First-principles data

| formula | method | remark | reaction energy for separately adsorbed reactants and products [eV] |
|---|---|---|---|
| reaction MoH2Cp2* → MoHCp2* + H* on Mo(111) | rev-vdW-DF2 | this method puts whole depositions too far uphill | -1.49 |
| cyclo[C(CH(CH2)2)CCHC(CH3)(O)CCH](ads) + O(ads) → cyclo[C(CH(CH)(CH2))CCHC(CH3)(O)CCH](ads) + OH(ads) on Ru(10-15) | RPBE//rev-vdW-DF2 | not checked against measurements | -0.05 |